| Compound | Space group | Case | Theory | Remark | Result |
|---|---|---|---|---|---|
| clean tungsten (110) surface | - | reaction AcOH → C2H3O2* + H* (by C-H scission; AcOH = acetic acid), slab cell with a surface area of 1.13 nm² | rev-vdW-DF2//r2SCAN+rVV10 | r2SCAN+rVV10 missed its lab check on barriers; the adsorbed molecule has a nearly broken bond | transition-state energy relative to the adsorbed state 0.86 eV |
| zinc-blende ZnSe | F-43m | Si on Se's site | r2SCAN meta-GGA | - | nearest-neighbour distance dNN of Si (neighbour: Se), charge +4 2.45 Å; Δr(Si) from the lattice site, q = +4 2.07 Å; nearest-neighbour distance dNN of Si (neighbour: Zn), charge +2 2.34 Å; Δr(Si) from the lattice site, q = +2 1.11 Å; nearest-neighbour distance dNN of Si (neighbour: Zn), charge -1 2.30 Å; Δr(Si) from the lattice site, q = -1 0.06 Å |
| clean molybdenum (110) surface | - | MoCl5 adsorbed on a full inhibitor layer of acetylacetone (enol) (bound by Hacac → C5H7O2* + ½ H2; 3.3 per nm²), less one molecule per cell,, slab cell with a surface area of 1.54 nm² | r2SCAN+rVV10 | not checked against measurements | ΔE_ads for the molecularly adsorbed state (negative = stable) -3.76 eV |
| aqueous complex formation ([Co(H2O)6]^2+ + C4H2O4^2- = [Co(C4H2O4)(H2O)5] + H2O) | - | ligand, in any protonation state: maleate | PBE0-D3(BJ)/SMD//B3LYP-D4 with no outer waters | the same calculation in ωB97M-V/SMD missed its lab check; the method's mean absolute error on like measurements is 8.8 log units | log10 K_assoc at T = 25 °C 11.4 |